Within r²SCANh, Zn16GaGe8Si8As31 in P1 is found to have an energy of formation of -0.24 eV per atom.
monoclinic Al2AsInSe4Zn in C2 was studied in r²SCAN+rVV10, where its energy of formation equals -0.80 eV per atom.